Computed values

CoSi in C2/m; MS-B86bl (remark: doubtful: it includes the strain energy of another functional's geometry); energy per atom referenced to the P213 structure 88.20 meV atom⁻¹